Computed values

monoclinic Ag2SnPbBr6 [Cm] by DFT-HSE06 → computed smallest direct gap 3.650 eV
rhombohedral Cd3InAlS6 [R3m] by rVV10 → lowest optical phonon at the zone centre (negative if imaginary) 23.70 cm⁻¹
cubic LaYAgZn [F-43m] by DFT-r2SCAN → density of states within about 0.2 eV of the Fermi level 0.782 states/eV per atom, mean Fermi velocity 3.889 10⁵ m/s, Drude plasma energy (mean over directions) 3.863 eV, resistivity times mean free path, ρλ (mean over directions) 15.68 10⁻¹⁶ Ω m²
tetragonal SnSi2 [I41/amd], (001)-plane biaxial strain: -1.5% by DFT-PBEsol → lowest optical phonon at the zone centre (negative if imaginary) 64.96 cm⁻¹, mean lattice thermal conductivity at 300 K 37.29 W/(m K), lattice thermal conductivity across the c axis at 300 K 41.85 W/(m K), lattice thermal conductivity along the c axis at 300 K 28.19 W/(m K), mean lattice thermal conductivity at 300 K with a single isotope of each element 41.58 W/(m K)
rhombohedral Sn4SSeTe2 [R3m], (11-20)-plane biaxial strain: +1.2% by PET-OMat-S (machine-learned potential) → lowest optical phonon at the zone centre (negative if imaginary) 24.30 cm⁻¹
orthorhombic Pb3Ge2Si [Imm2] by DFT-r2SCAN → computed band gap 0.0 eV
triclinic AlPS2Se2 [P1] by DFT-r2SCAN → computed band gap 2.1 eV
hexagonal RbCuTe [P63/mmc] by DFT-PBEsol → volume 30 Å³ per atom
orthorhombic GaAl2BP4 [Amm2] by DFT-HSE06 → computed smallest direct gap 1.697 eV
tetragonal AlGaS5 [I-4] by DD-PBE0 → computed smallest direct gap 2.916 eV
Hf2BSe MAX phase by SCAN → density of states within about 0.2 eV of the Fermi level 0.382 states/eV per atom
Sn2SiGe2 [R3m], at 8 GPa by DFT-HSE06 → density of states within about 0.2 eV of the Fermi level 0.084 states/eV per atom
rhombohedral TiRuCN [R-3m] by HISS+SOC → computed band gap 0.0 eV
orthorhombic Sr2AgAuCu2Si4 [C222] by DFT-r2SCAN → density of states within about 0.2 eV of the Fermi level 0.296 states/eV per atom
trigonal Hf4ZrS6Se4 [P3m1] by PET-MAD-S 1.6+D3(BJ) (machine-learned potential) → formation energy -1.8 eV per atom
tetragonal V5MoSi2 [P-4m2] by PET-MAD-S 1.6 (machine-learned potential) → volume 13 Å³ per atom